| compound | system | method | remark | result |
|---|---|---|---|---|
| thermal ALD of Ni on Ni(111) from Ni(EtCp)2, then NH3, then H2 | doses: 10 Pa for 2 s then 100 Pa for 10 s then 100 Pa for 10 s, with 5 s purges | a mean-field microkinetic model on r²SCAN+rVV10//rev-vdW-DF2 (worse than guessing on published processes) | this model missed its lab check; the model has no sink for the precursor's carbon, so any that stays limits growth; self-limited growth | net Ni gain per ALD cycle at a substrate temperature of 400 °C 1.8 atoms/nm² |
| thermal ALD of NiSi on Ni/Si-terminated NiSi(010) (axes b < a < c) from Ni(acac)2, then SiH4 | doses: 10 Pa for 2 s then 100 Pa for 10 s, with 5 s purges, acac: acetylacetonate | a mean-field microkinetic model on RPBE//rev-vdW-DF2 (worse than guessing on published processes) | this model missed its lab check; may include a sideways shift of the top layer, which this method favours; the precursor already loosens a ligand as it lands; the model has no sink for the precursor's carbon, so any that stays limits growth; saturation is unsure, as dense layers rebuild the surface; no growth of NiSi, with solid SiO2 favoured; that may be false, as this functional puts deposition too far uphill | net Ni gain per ALD cycle at a substrate temperature of 400 °C 0.00 atoms/nm²; net Si gain per ALD cycle at a substrate temperature of 400 °C 0.00 atoms/nm² |